ordered Cd0.25Zn0.75S0.5Se0.5 (Pm)
functional: PET-MAD-S 1.6 (machine-learned potential)
enthalpy of formation: -0.90 eV atom⁻¹

Ca1 Fe1 O4 (I4_1/a)
functional: r2SCAN
remark: doubtful: two programs disagree under PBEsol
enthalpy of formation: -1.80 eV atom⁻¹

ordered HgS0.5Se0.5 (P-4m2)
functional: r2SCAN
enthalpy of formation: -0.24 eV atom⁻¹

Ga1 Zr5 (P4/mmm)
functional: MACE-MPA-0 (machine-learned potential)
enthalpy of formation: -0.16 eV atom⁻¹